{"formula": "monoclinic hafnium oxide", "case": "substitutional aluminum on the hafnium site next to substitutional lanthanum on the hafnium site, charge -1, spin 1/2, about C1 symmetry, nucleus: Hf with 7 O at 2.02 to 2.30 Å, 3.59 Å from the atom with the most spin", "xc": "r2SCAN on HSE06 geometries", "remark": "this charge is never the stable one; the isotropic part lacks core polarization", "¹⁷⁷Hf Fermi contact hyperfine interaction [MHz]": -9.50, "¹⁷⁷Hf dipolar HFC A_dip (A∥ = A_iso + 2A_dip) [MHz]": 0.61}